trigonal ordered Sn0.125Ge0.75Si0.125 in P3m1, neutral germanium-on-tin antisite, 32 atoms/cell
functional: GFN1-xTB (tight binding)
density of states within about 0.4 eV of the Fermi level: 0.083 states/eV per atom

HfZr2TiO8 in I-42m, neutral H interstitial, 24-atom cell
functional: DFT-PBE
calculated widest gap near the Fermi level: 3.288 eV
calculated gap between filled and empty levels: 0.000 eV

beta-lithium orthophosphate
functional: DFT-PBEsol
calculated band gap: 5.95 eV
measured: Li3PO4 (γ, Pnma): band gap = 8.0 eV (single crystal)

hexagonal ordered InGa0.5Al0.5O3 in P-6m2, neutral gallium-on-indium antisite, 30-atom simulation cell, with respect to the elemental phases
functional: SevenNet-0 (machine-learned potential)
formation energy: -0.40 eV